- methyl-functionalized amorphous SiO₂ (model of SiOCH) with 2.8 Si-CH₃/nm² and 1.4 OH/nm², reaction [C4H10O3Si]H* + Ru(EtCp)2 → [C4H10O3Si]Ru(EtCp)* + EtCpH (Ru(EtCp)2 = bis(ethylcyclopentadienyl)ruthenium) at a full inhibitor layer of butyltrihydroxysilane (bound by Si(nBu)(OH)3 → SiC4H11O3* + H*; 2.8 per nm²), less one molecule per cell,, 1.45 nm² supercell, gas pressure 10 Pa: transition-state theory on rev-vdW-DF2//r2SCAN+rVV10 (remark: not checked against measurements; an unconfirmed saddle; one patch of a glass that a learned potential made; the slab may have a lower form; with estimated vibrations) activation energy for reaction out of the adsorbed state from the Arrhenius equation at 250 °C 1.70 eV, common logarithm of the forward reaction rate coefficient (per second, from the adsorbed state) at 250 °C -3.5, log10 of the back-reaction rate constant in s⁻¹ at 250 °C 9.3, log10 of the reactive uptake coefficient at 250 °C -16.5
- NH₂/NH-terminated amorphous Si₃N₄ (4.3 NH₂/nm², 4.3 NH/nm²), reaction N-H* + Mo(NtBu)2(NMe2)2 → N-Mo(NtBu)2(NMe2)* + HNMe2 (Mo(NtBu)2(NMe2)2 = bis(tert-butylimido)bis(dimethylamido)molybdenum) at a full inhibitor layer of acetic acid (bound by AcOH + NH2* → C2H3O2* + NH3; 4.3 per nm²), less one molecule per cell,, 1.16 nm² supercell, gas pressure 10 Pa: transition-state theory on ωB97M-V//r2SCAN+rVV10 (remark: not checked against measurements; an unconfirmed saddle; its edge-sharing tetrahedra may be unusually reactive; one patch of a glass that a learned potential made; the slab has a lower form; with estimated vibrations) activation energy for reaction out of the adsorbed state from the Arrhenius equation at 250 °C 1.49 eV, common logarithm of the forward reaction rate coefficient (per second, from the adsorbed state) at 250 °C -5.1, log10 of the back-reaction rate constant in s⁻¹ at 250 °C 9.4, log10 of the reactive uptake coefficient at 250 °C -15.2